hexagonal V4NiAuC2 (P-6m2)
functional: r2SCAN
magnetic moment: 0.03 μB/atom

hexagonal PaCo6Si4 (P-6m2)
functional: r2SCAN
magnetic moment: 0.00 μB/atom

triclinic V9Te8 (P1)
functional: r2SCAN
magnetic moment: 0.00 μB/atom

tetragonal V14MoAu (P4/mmm)
functional: r2SCAN
magnetic moment: 0.00 μB/atom

monoclinic AgPtCl2F4 (C2/m)
functional: r2SCAN
magnetic moment: 0.12 μB/atom

monoclinic Na2ScOsO6 (C2/m)
functional: r2SCAN
magnetic moment: 0.00 μB/atom

V5Ge2As (I4/mcm)
functional: r2SCAN
magnetic moment: 0.00 μB/atom

orthorhombic LiPd2O4 (Imma)
functional: r2SCAN
magnetic moment: 0.00 μB/atom